DFT results

At the r²SCAN+rVV10 level, SrClF (strontium chloride fluoride) [R3̄m] shows a net spin moment of 0.00 μB/atom.
At the DFT-r2SCAN level, V₄C₂N [Pnma] (remark: the magnetic order is undecided) shows a net spin moment of 0.04 μB/atom.
At the DFT-r2SCAN level, Ba₄Cd₃O₄S₃ [P6₃mc] shows a net spin moment of 0.00 μB/atom.
At the DFT-PBE level, LaCuSe₂ [P2₁/c] shows a net spin moment of 0.00 μB/atom.
According to r²SCAN+U, Ca₄Mn₃SnO₁₂ [P2₁/c] has a net spin moment of 0.45 μB/atom.
At the HSEsol level, SrAgAs [P6₃/mmc] shows a net spin moment of 0.00 μB/atom.
According to DFT-r2SCAN, PrNi4Cd [F-43m] (remark: 4f moments left out) has a net spin moment of 0.14 μB/atom.
According to r²SCAN+rVV10, PdNb₂S₆ [C2/m] has a net spin moment of 0.00 μB/atom.
According to r²SCAN+rVV10, K₂HgSnSe₄ [I4̄2m] has a net spin moment of 0.00 μB/atom.
At the r²SCAN+rVV10 level, RbAgHfTe₃ [P2₁/m] shows a net spin moment of 0.00 μB/atom.
According to DFT-r2SCAN, Cs₃AlF₆ (caesium hexafluoroaluminate) [R3̄] has a net spin moment of 0.00 μB/atom.
According to DFT-r2SCAN, Sr2YIrO6 [P21/c] has a net spin moment of 0.20 μB/atom.
According to r²SCAN+rVV10, NiFe₄S₄ [Cmcm] has a net spin moment of 0.36 μB/atom.
According to r²SCAN+rVV10, Hg3C2H2 [I213] has a net spin moment of 0.00 μB/atom.
According to r²SCAN+U, LiMn₅O₆ [C2/m] has a net spin moment of 0.00 μB/atom.
According to r²SCAN+D4, ScBr₃ (scandium(III) bromide) [P6₃/mmc] has a net spin moment of 0.00 μB/atom.